Simulation summary

wurtzite GaN, uniaxial [0001] strain of -1.5%
functional: PBE+D3(BJ)
energy relative to the unstrained cell: 2.777 meV/atom
uniaxial stress, positive in tension: -5.034 GPa